First-principles data

Formula; Symmetry; experiment; Method; Result
monoclinic NiGaW2O8; Pc; -; r²SCAN+U; "crystal density 8.13 g/cm3; E_hull (compound itself excluded from the hull) 37 meV/atom"
tetragonal Cr3MnAl2; P4mm; -; r2SCAN meta-GGA; "crystal density 5.37 g/cm3; energy of cohesion 3.63 eV atom⁻¹; total density of states (TDOS) at E_F 0.44 per eV per atom"
KYO2; R-3m; -; r2SCAN meta-GGA; "crystal density 4.15 g/cm3; E_hull (compound itself excluded from the hull) -142 meV/atom; energy of cohesion 5.67 eV atom⁻¹"
β-Cu2V2O7; -; density 3.869 g/cm³ (β (ziesite), calculated from X-ray cell); r2SCAN meta-GGA; "crystal density 3.87 g/cm3; E_hull (compound itself excluded from the hull) -7 meV/atom; energy of cohesion 5.25 eV atom⁻¹"
rhombohedral MgIn2N2; R-3m; -; rev-vdW-DF2; "crystal density 6.37 g/cm3; E_hull (compound itself excluded from the hull) 30 meV/atom"
Sc7Pd2Te2; Imm2; -; revTPSS; "crystal density 5.34 g/cm3; total density of states (TDOS) at E_F 0.96 per eV per atom"
tetragonal Na2MgSnS4; I-4; -; r2SCAN meta-GGA; "crystal density 2.57 g/cm3; E_hull (compound itself excluded from the hull) 31 meV/atom; energy of cohesion 3.53 eV atom⁻¹"
orthorhombic Ca2Pt2Ag; Immm; -; r2SCAN meta-GGA; "crystal density 8.92 g/cm3; E_hull (compound itself excluded from the hull) -32 meV/atom; energy of cohesion 4.50 eV atom⁻¹; total density of states (TDOS) at E_F 0.31 per eV per atom"
rhombohedral BiSb3Te6; R3m; -; r²SCAN+rVV10; "crystal density 6.66 g/cm3; E_hull (compound itself excluded from the hull) -1 meV/atom; energy of cohesion 2.76 eV atom⁻¹"
hexagonal La3AgSnS7; P6_3; density 5.158 g/cm³ (hexagonal, calculated from lattice parameters); r²SCAN+rVV10; "crystal density 5.09 g/cm3; E_hull (compound itself excluded from the hull) -8 meV/atom; energy of cohesion 5.18 eV atom⁻¹"
tetragonal KLiTe; P4/nmm; -; r2SCAN meta-GGA; "crystal density 3.20 g/cm3; E_hull (compound itself excluded from the hull) -57 meV/atom; energy of cohesion 2.83 eV atom⁻¹"
arsenopyrite-type RhP2; P2_1/c; density 6.119 g/cm³ (x-ray); r2SCAN meta-GGA; "crystal density 6.04 g/cm3; E_hull (compound itself excluded from the hull) -38 meV/atom; energy of cohesion 4.81 eV atom⁻¹"
monoclinic Ag2CdSnSeS3; Cm; -; r²SCAN+rVV10; "crystal density 5.18 g/cm3; E_hull (compound itself excluded from the hull) 23 meV/atom; energy of cohesion 3.30 eV atom⁻¹"
rhombohedral MgHfBr6; R3; -; r²SCAN+U; "crystal density 4.46 g/cm3; E_hull (compound itself excluded from the hull) -12 meV/atom"
RbPrO2; R-3m; -; r²SCANh; "crystal density 5.58 g/cm3; E_hull (compound itself excluded from the hull) -107 meV/atom"
trigonal SrCu2GeS4; P3_221; SrCu2GeS4 (trigonal): density 4.12 g/cm³ (calculated from X-ray cell); r2SCAN meta-GGA; "crystal density 4.17 g/cm3; E_hull (compound itself excluded from the hull) -9 meV/atom; energy of cohesion 4.10 eV atom⁻¹"